r2SCAN gives Ag$_{3}$Mo$_{2}$O$_{8}$ (silver molybdenum oxide) in Cmce a first-neighbor distance r(Mo–O) of 1.77 angstrom and a first-neighbor distance r(Ag–O) of 2.18 angstrom.
r2SCAN+rVV10 predicts that Ca7SeBr12 in R-3 has a m$_{e}$* of 0.82 m_0.
r2SCAN gives the Ni-Ag-Ga compound Ni$_{2}$AgGa in P4/mmm a reflectance at 450 nm of 47 %, a reflectance at 550 nm of 56 %, a reflectance at 633 nm of 60 % and a reflectance at 650 nm of 62 %.
r2SCAN predicts that TiVC (titanium vanadium carbide) in P3m1 has a Re(ε) at 633 nm of 7.2 and an Im(ε) at 633 nm of 23.
r2SCAN+rVV10 gives Cs$_{3}$AgS$_{2}$ (cesium silver sulfide) in R$\bar{3}$c a theoretical smallest direct gap of 2.46 eV.
r2SCAN+rVV10 gives Gd$_{2}$Cl$_{3}$ (gadolinium sesquichloride) in C2/m a Gd 5d orbital occupancy per atom of 1.8, an occupied Gd 5d band center relative to the valence band maximum of -2.48 eV, a Gd 4f orbital occupancy per atom of 7.0, an occupied Gd 4f band center relative to the valence band maximum of -5.93 eV, a Cl 3p orbital occupancy per atom of 5.4 and an occupied Cl 3p band center relative to the valence band maximum of -5.59 eV.
r2SCAN predicts that Ca2AgZn3Al4 in P-4m2 has a bare conduction-electron plasma energy E$_{p}$ of 5.98 eV, a smallest principal Drude plasma energy ħω_p of 5.62 eV, an energy of the lowest-lying plasmon of 12.41 eV, a plasmonic quality factor −ε$_{1}$/ε$_{2}$ at 633 nm of 0.14, a solar absorptance of an opaque sample of 34 % and a light transmittance τ$_{v}$ of a 10 nm layer of 26 %.
r2SCAN+rVV10 gives the Sr-Ca-Ni-Ga compound SrCaNiGa in R3m an ε″ (interband, 0.5 eV) of 63, an ε″ (interband, 0.75 eV) of 21, an ε″ (interband, 1 eV) of 15, an ε″ (interband, 1.25 eV) of 16, an ε″ (interband, 1.5 eV) of 12 and an ε″ (interband, 2 eV) of 7.9.
r2SCAN gives Ti4InSnC2 in P-6m2 (remark: metallic, and in good metals electrons carry most of the heat) an electronic thermal conductivity κ$_{e}$ at 300 K estimated using the Wiedemann-Franz law of 42 W m⁻¹ K⁻¹, a Pugh's ductility index (B/G) of 1.36, a longitudinal sound velocity of 6.70 km/s, a shear sound velocity of 4.08 km/s, a Debye velocity of 4.51 km/s, a Debye characteristic temperature of 545 K and an amorphous limit of the lattice thermal conductivity of 1.4 W m⁻¹ K⁻¹.
r2SCAN gives Zr2TiNi3PdAs4 in Pm a free-carrier plasma frequency of 1.13 eV, a Fermi velocity v$_{F}$ (rms) of 2.32 ×10⁵ m/s, a product of resistivity and mean free path of 94.2 ×10⁻¹⁶ Ω m², a lowest plasma frequency ω$_{p}$ of 0.95 eV, a largest principal value of ω$_{p}$ of 1.24 eV and a resistivity–mean free path product along the best axis of 81.7 ×10⁻¹⁶ Ω m².
r2SCAN+rVV10 gives CuAl$_{2}$Cl$_{8}$ (copper(II) tetrachloroaluminate) in P2$_{1}$/c a formation energy per atom of -1.54 eV/atom.
r2SCAN predicts that Ta$_{12}$MoO$_{33}$ (tantalum molybdenum oxide) in C2 has a m$_{e}$* of 0.90 m_0.
r2SCAN+U predicts that RaPuO$_{4}$(OH)·H$_{2}$O in P$\bar{1}$ has a main component V$_{zz}$ of the EFG tensor at Ra of 20.1 ×10²¹ V/m² and an asymmetry parameter of the electric field gradient at Ra of 0.60.
r2SCAN gives Fe$_{2}$CoNiN (iron cobalt nickel nitride) in P4/mmm a magnetization of 1.71 T and a spin polarization ratio at the Fermi level of -55 %.
r2SCAN gives Hf2TiNi2Pd2As4 in Pm a volume per atom of 16.4 A^3/atom.
r2SCAN gives the La-Ir-Pd compound La$_{8}$Ir$_{5}$Pd in I$\bar{4}$ an elastic modulus c$_{16}$ of -0.2 GPa.
r2SCAN gives KSc(SeO4)2 in C2/m a mean Bader effective charge Q$_{B}$ of K of 0.91 e, a mean Bader effective charge Q$_{B}$ of Sc of 2.21 e, a mean Bader effective charge Q$_{B}$ of Se of 3.03 e and a mean Bader effective charge Q$_{B}$ of O of -1.15 e.
r2SCAN+rVV10 shifted to the HSE06 gap gives CaSb4O4(SO4)2(OH)2·2H2O in C2/c a refractive index at 589 nm normal to the bc plane of 1.87, an index of refraction along b at a wavelength of 589 nm of 1.90 and a refractive index n in the crystallographic c direction at λ = 589 nm of 1.95.
r2SCAN+rVV10 gives EuCuCmTe$_{3}$ in Cmcm a Eu magnetic moment of 6.92 μB.
r2SCAN gives LiAm$_{5}$Se$_{8}$ (lithium americium selenide) in I$\bar{4}$ a theoretical band gap of the insulating spin channel of 2.90 eV.
r2SCAN+rVV10 gives the Sr-Ga-Bi compound Sr$_{4}$GaBi$_{4}$ in P4$_{2}$/nmc a Bi 6p-band center vs. E$_{F}$ (occupied states) of -1.28 eV.
r2SCAN predicts that In$_{2}$Nb$_{3}$F$_{9}$ (indium niobium fluoride) in C2/m has a formation energy per atom of -2.63 eV/atom.
r2SCAN+U predicts that BaAgFeF7 in Cc has a mean Ag spin magnetic moment including the spin polarization it induces of 1 μB and a mean Fe spin magnetic moment including the spin polarization it induces of 5 μB.
r2SCAN+U gives Na3CrSiO4(CO3) in P21/m, no. 11 a magnetic moment per atom of 0.00 Bohr magnetons per atom.